Simulation summary

r2SCAN predicts that a neutral vacancy on the Ga sublattice in Zr-Au-Ga compound ZrAuGa (P3m1, No. 156) (54 atoms per supercell, pure elements as reference) (remark: doubtful) has an E_f of 2.58 eV.
r2SCAN predicts that a neutral Sc vacancy (site 2 of 3) in YSc6N7 (Immm) (28-atom cell, from the pure elements) has an E_f of 10.61 eV.
r2SCAN gives a neutral vacancy on the Pt sublattice (site 3 of 3) in La-Sc-Pt-Al compound La2ScPt4Al3 (P-4m2, No. 115) (30 atoms per supercell, pure elements as reference) an E_f of 3.45 eV.
r²SCAN+D3(BJ) predicts that a neutral Sn antisite on the Ag site (10-fold site) in Ag-In-Sn compound Ag12In6Sn (R-3, No. 148) (38 atoms per supercell, pure elements as reference) has an E_f of 0.18 eV.
PET-OMat-S (machine-learned potential) gives a neutral Ga antisite on the Al site (site 6 of 7) in GaAl7As4Sb4 (R3m, No. 160) (48 atoms per supercell, pure elements as reference) an E_f of 0.02 eV.
PBEsol predicts that a neutral Li interstitial in In6As5Sb (P-1, No. 2) (24 atoms per supercell, pure elements as reference) has an E_f of -0.68 eV.
MACE-MPA-0 (machine-learned potential) gives a neutral vacancy on the Ti sublattice (6-fold site) in titanium telluride (Ti2Te3) (R-3, No. 148) (in the tellurium-rich limit, using a cell of 30 atoms) an E_f of -0.27 eV.
r2SCAN gives a neutral vacancy on the Pd sublattice in titanium palladium silicide (Ti2PdSi2) (P4/mbm, No. 127) (30 atoms per supercell, pure elements as reference) an E_f of 3.13 eV.
WC gives a neutral Zr-on-Nb antisite in Zr3NbC2N2 (R-3m) (32-atom cell, from the pure elements) (remark: doubtful: it includes the strain energy of another functional's geometry) an E_f of -0.62 eV.
r2SCAN gives the neutral Zr self-interstitial in La-Y-Zr compound LaY14Zr (P4/mmm, No. 123) (32 atoms per supercell, pure elements as reference) an E_f of 1.71 eV.
HSE06 predicts that a neutral Sn-on-S antisite (next to 3 In and 1 Sn) in MnSnIn4S8 (R3m) (28-atom cell, from the pure elements) (remark: not the ground state; doubtful: it includes the strain energy of another functional's geometry) has an E_f of 1.65 eV.
optB88-vdW predicts that a neutral Mo-on-Se antisite (site 8 of 8) in TaWMo2Se8 (Cm) (24-atom cell, from the pure elements) (remark: doubtful: it includes the strain energy of another functional's geometry) has an E_f of 3.51 eV.
PET-OMat-S (machine-learned potential) gives a neutral B interstitial in SrZn2In (R3m) (32-atom cell, from the pure elements) an E_f of 1.64 eV.
vdW-DF-C09 predicts that a neutral vacancy on the O sublattice (4-fold site) in Al3PO7 (R3m, No. 160) (33 atoms per supercell, pure elements as reference) has an E_f of 5.46 eV.
PBEsol predicts that a neutral Y vacancy in YPd4P2 (P42/mnm) (28-atom cell, from the pure elements) has an E_f of 4.26 eV.
HSE06 predicts that a neutral Sb vacancy (site 2 of 5) in In5Ga2As2Sb5 (R3m) (42-atom cell, from the pure elements) (remark: doubtful: it includes the strain energy of another functional's geometry) has an E_f of 3.24 eV.
r²SCAN+SOC predicts that a neutral Au-on-In antisite in CaAu2In (Fm-3m) (32-atom cell, from the pure elements) has an E_f of 0.40 eV.
PBEsol predicts that a neutral C vacancy in a sheet of CBiO3 (40-atom cell, from the pure elements) has an E_f of 8.55 eV.
PBEsol gives a neutral vacancy on the Ag sublattice (site 1 of 6) in Pt-Ag compound Pt5Ag6 (Cm, No. 8) (in the silver-rich limit, using a cell of 33 atoms) an E_f of 1.00 eV.
HSE06 gives a neutral vacancy on the S sublattice in a sheet of WSTe (36 atoms per supercell, pure elements as reference) an E_f of 3.16 eV.
r²SCAN+SOC predicts that a neutral vacancy on the Zn sublattice in a sheet of cadmium zinc selenide (CdZn2Se3) (36 atoms per supercell, pure elements as reference) (remark: doubtful: it includes the strain energy of another functional's geometry) has an E_f of 2.61 eV.
r²SCAN+D3(BJ)-ATM gives a neutral Mo antisite on the W site (next to 6 S) in WMoS2Se2 (P-6m2, No. 187) (36 atoms per supercell, pure elements as reference) an E_f of -0.24 eV.
r2SCAN predicts that a neutral Co antisite on the Mg site in magnesium rhodium cobalt silicide (MgRhCoSi) (F-43m, No. 216) (32 atoms per supercell, pure elements as reference) has an E_f of 0.48 eV.
r2SCAN predicts that a neutral Ir antisite on the Cu site in Ti2Ir2NiCuGa2 (P-4m2, No. 115) (32 atoms per supercell, pure elements as reference) has an E_f of -1.37 eV.